{"formula": "V_O–S complex near the a-Al2O3/a-InGa3Zn2O8 interface", "case": "0.3 Å into the amorphous InGa3Zn2O8 from interface 1", "xc": "HSE06 hybrid DFT", "remark": "one site in one model; the passivant doesn't stay bonded at the defect; its depth differs with its charge; this method missed its lab check", "isotropic S-33 hyperfine coupling of the atom with the most spin (charge state +5) [MHz]": 31.2}